DFT results

Q: What does r2SCAN+rVV10 give for CoCuCrS4 (P222) (remark: doubtful)?
A: The mixing energy relative to Cu2CrS4 and Co2CrS4 in the P-42m structure is -18.25 meV atom⁻¹ and the ν (Hill average) is 0.268.